Simulation summary

[r²SCAN] Be7Sn8BiAs16 (I-4, No. 82): ΔE_f = -0.15 eV atom⁻¹
[the study of adsorption in HSE06+D4 (starting from r2SCAN's structures)] Sc2Ti2N3 (C2/m, No. 12), (31-1)-oriented surface: O* adsorption energy ΔE_ads (hybrid DFT, HSE06+D4) = -3.11 eV
[r2SCAN+rVV10] PbSn4Te5 (R-3m, No. 166): calculated energy band gap = 0.23 eV
[r2SCAN+U] Rb2NaCeF6 (Fm-3m, No. 225) (remark: the magnetic order is undecided): maximum local moment m_max = 0.93 μ_B, J_s = 0.06 T, energy change from FM to the most stable non-FM ordering = 0.0 meV per magnetic atom